gas-phase protolysis SiH3N(CH3)2 + HN(CH3)2 → SiH2(N(CH3)2)2 + H2
functional: ωB97X-D3(BJ)
activation entropy at 298 K and 1 bar (from separated reactants, singlet path): -177.7 J/(mol K)
zero-point contribution to the activation enthalpy (from separated reactants, singlet path): -5.7 kJ/mol